First-principles data

Si₄₀C₄₄H₆₀ model of a-SiC:H at 42 at% H, one NO molecule, in a ring of 9 Si and 9 C atoms at the bottleneck of a single cell, with a closest contact of 1.84 Å (N–H), centered 1.84 Å from the nearest atom in the unperturbed amorphous structure
functional: rev-vdW-DF2 on r2SCAN+rVV10 geometries
remark: not checked against measurements; the glass is a bond-switching model; the search can miss sites where the gas takes an electron or reacts; for the intact gas, which may also react with the glass
barrier to permeation (highest point of the easiest path through the glass, relative to the free gas): 1.38 eV
barrier to diffusion (highest point of the easiest path through the glass, relative to the lowest site): 1.76 eV

Si₃N₄ (amorphous), one He atom, bottleneck of one cell, ring = 5 Si + 5 N, d(bottleneck center–nearest atom) = 1.91 Å in the unperturbed host, guest–host d_min = 2.10 Å for He···N
functional: r2SCAN+rVV10
remark: not checked against measurements; a learned potential made the glass
barrier to permeation (highest point of the easiest path through the glass, relative to the free gas): 1.50 eV
barrier to diffusion (highest point of the easiest path through the glass, relative to the lowest site): 1.44 eV
zero-point correction to the barrier to permeation: 0.08 eV